crystal, space group, system, method, cell volume per atom [Å³/atom]
InAlO3, Imma, -2% equibiaxial strain in (010), PBE, 10.1
Lu2Si3O9, P63/mcm, -, MACE-MPA-0 (machine-learned potential), 13.0